a stack of monoclinic HfO2(001) between TiN(111) electrodes (interface index 2) was studied in r²SCAN (remark: one small model of the interface), where its Ti-Hf bonds per unit interface area, from electrode Ti to oxide Hf equals 3.1 per nm², its mean interfacial bond length d(Ti-Hf), electrode to oxide equals 2.99 angstrom, its Ti-O bonds per unit interface area, from electrode Ti to oxide O equals 17.6 per nm² and its mean interfacial bond length d(Ti-O), electrode to oxide equals 2.16 angstrom.